compound; space group; method; remark; energy of mixing from Y3C and Sc3C in the Immm structure [meV/atom]
C₂Sc₅Y; C2/m; r2SCAN-L; doubtful: it includes the strain energy of another functional's geometry; 20.46